Simulation summary

a-InGaZnO₄, Ga atom (neighbours O at 1.85, 1.85 and 1.85 Å; H at 1.65 Å; nearest metal Zn at 3.03 Å; 1.65 Å from the defect) at an O vacancy holding one H (charge +1; as H on metal; the missing O was bonded to 2 Ga and 1 Zn; nearest metals Ga at 1.8 Å, Zn at 1.8 Å, Ga at 2.9 Å, Zn at 3.8 Å and Ga at 3.9 Å) / HSE06 on r²SCAN geometries (remark: such values missed their lab check; a learned potential made the glass) / nuclear quadrupole coupling constant C_Q of ⁷¹Ga 16.3 MHz / electric-field-gradient (EFG) asymmetry η 0.71